Calculated properties

formula, case, functional, remark, segregation energy from its most stable site in bulk CuAl2 (negative if bound) [eV]
interstitial O at the asymmetric 31° grain boundary (-5 -3 4)/(-3 2 1) in θ-CuAl2, "site ranked 63 of 88 from the most stable by a learned potential, 0.91 solute atoms per nm²", PBEsol, not checked against measurements, 1.17